Task: estimate the HSE06 on r²SCAN geometries result for an In atom (bonded to 5 O at 2.07 to 2.27 Å) in amorphous indium-gallium oxide (1:1 In:Ga) (defect-free, quenched sample 3) (remark: such values missed their lab check, which had only other elements; a learned potential made the glass).
Answer: indium-115 quadrupolar coupling C_Q -159 MHz

Q: What does DFT-r2SCAN give for an In atom (bonded to 5 O; 3.90 Å from the defect) at an O vacancy holding two H (charge 0; as two H on metals; the missing O was bonded to 1 In and 2 Ga; nearest metals Ga at 1.8 Å, In at 2.2 Å, Ga at 2.5 Å, Ga at 2.9 Å and Ga at 3.5 Å) in amorphous indium-gallium oxide (3:1 In:Ga) (remark: such values missed their lab check, which had only other elements; a learned potential made the glass)?
A: The indium-115 quadrupolar coupling C_Q is 265 MHz and the quadrupolar asymmetry parameter η$_Q$ is 0.47.